Calculated properties

At the PBEsol ΔSCF on r²SCAN+rVV10 geometries level, a surface Rh atom (bonded to 9 Rh, and to Ti of the adsorbate; level with the adsorbate-free surface's top heavy atom; one of 2 alike) beside the adsorbed product of the step TiCl3* → TiCl2* + Cl* (earlier: TiCl4 dissociates at its bond to Cl) on clean Rh(111) (adsorbed at an areal density of 1.01/nm²) (remark: its lab check passed, but had no case like this; the product may have lower forms) shows a Rh 3d5/2 BE (vs. EF, one-point calibration to experiment) of 307.00 eV and a XPS chemical shift of Rh 3d5/2 from the substrate component of -0.22 eV.